{"compound": "otherwise H-terminated Si(001)-2×1", "system": "band of the Si-Cl stretch of Cl bonded to Si (mixed with the motion of the slab's own bonds; one mode per cell) at the reacting site before the step Cl* + H* → HCl(g) (with one atom from each of two neighbouring top atoms that aren't dimerised (SiH-Cl and SiH-H); each site atom also has an outer H), slab model with a cell area of 2.4 nm²", "method": "r2SCAN+rVV10", "remark": "not checked against measurements; this method's intensities are noisy on Si and Ge, and weak ones by twofold or more", "integrated IR absorption intensity per cell, polarised along the surface normal [km/mol]": 24}
{"compound": "a-SiO₂ surface at a coverage of 4.1 OH/nm²", "system": "band of the symmetric C-H stretch of CH3 bonded to O (2 modes per cell) at the reacting site after the step O-H* + Si(nPr)(OMe)3 → O-Si(nPr)(OMe)2* + MeOH, slab model with a cell area of 1.5 nm²", "method": "PBEsol", "remark": "not checked against measurements; one small patch, and a learned potential made the glass; the product may have lower forms", "integrated IR absorption intensity per cell, polarised along the surface normal [km/mol]": 41}